1. Co2RhPt3 (space group Cmmm, no. 65): DFT (r2SCAN) magnetic moment at the Rh site 0.98 μB
2. Sc2Pt2Ga (space group C2/c, no. 15): DFT (r2SCAN) wavelength of the reflectance dip 400 nm, reflectance at the dip 41 %
3. K4Nb2OS10 (space group Pca21, no. 29): r2SCAN+rVV10 effective mass of holes in the b direction 2.9 mₑ, m_h* along c 7.8 mₑ, hole effective mass along the a axis 33 mₑ
4. Ti2CoB2 (space group Cmmm): DFT (r2SCAN) ε_1 at 633 nm 9.5, imaginary part of the dielectric function at 633 nm 18
5. CaLa2Ru (space group P21/m, no. 11): DFT (r2SCAN) elastic constant C44 11.3 GPa, elastic constant C55 4.0 GPa, elastic constant C66 21.2 GPa, elastic constant C15 0.3 GPa, elastic constant C25 1.0 GPa, elastic constant C35 1.8 GPa
6. Ni14GaSi (space group P4/mmm): DFT (r2SCAN) total magnetic moment per atom 0.50 Bohr magnetons per atom
7. In4SbAs3 (space group P-43m, no. 215): r2SCAN+rVV10 (V_xx − V_yy)/V_zz at the As site 0.00, As quadrupolar coupling magnitude 22.8 MHz, highest ν_NQR(As) 11.4 MHz
8. Hf3RhC (space group Cmcm): DFT (r2SCAN) unscreened intraband plasma energy 2.80 eV, minimum unscreened ħω_p over polarizations 2.09 eV, lowest plasmon energy ħω_pl 15.74 eV, −Re(ε)/Im(ε) at a wavelength of 633 nm 0.06, percentage of solar radiation absorbed by an opaque slab 44 %, visible transmittance T_vis at a film thickness of 10 nm 27 %